Calculated properties

At the r²SCAN+rVV10 level, CsH6I3 (P-1) shows a mean Bader basin volume (Cs) of 40.8 Å³, a mean Bader basin volume (H) of 8.6 Å³ and a mean Bader basin volume (I) of 53.7 Å³. According to r²SCAN+U+rVV10, SnFeCl4 (P21/c) has a sizes of spin moments (with spin-orbit coupling, Fe) of 3.57 μB. According to r²SCAN, cubic VN has a states at the Fermi level of 0.80 per eV per atom. At the r²SCAN shifted to the HSE06 gap level, CsNpSbO6 (Imma) shows a refractive index at 589 nm (along a) of 2.07, a refractive index at 589 nm (along b) of 2.09 and a refractive index at 589 nm (along c) of 2.06. At the r²SCAN+rVV10 level, RbCe2AgSe4 (Cmcm) shows an electrons per atom (filled shells, Rb 4p) of 6.0, a band centre from the valence band top (filled shells, Rb 4p) of -11.24 eV, an electrons per atom (filled shells, Ag 4d) of 9.8, a band centre from the valence band top (filled shells, Ag 4d) of -4.50 eV, an electrons per atom (filled shells, Ce 5d) of 1.8 and an electrons per atom (filled shells, Ce 4f) of 1.2. According to r²SCAN shifted to the HSE06 gap with spin–orbit coupling, PbBaCs2Sb2 (Pmc21) has a refractive index at long wavelengths of 3.23, an electronic permittivity of 10.5, a refractive index at 589 nm of 3.58, a birefringence at long wavelengths of 0.509, a birefringence at 589 nm of 0.476 and an onset of direct absorption at 1 per μm of 0.76 eV. At the r²SCAN level, IrRu2YC (P4/mmm) shows a states at Fermi level with spin-orbit coupling of 0.33 per eV per atom and a cohesive energy with spin-orbit coupling of 6.35 eV/atom. According to r²SCAN, HfZrIr2Sb2 (Pm) has an elastic constant (C44) of 81.2 GPa, an elastic constant (C55) of 81.1 GPa, an elastic constant (C66) of 72.4 GPa, an elastic constant (C15) of 0.0 GPa, an elastic constant (C25) of 0.0 GPa and an elastic constant (C35) of 0.0 GPa.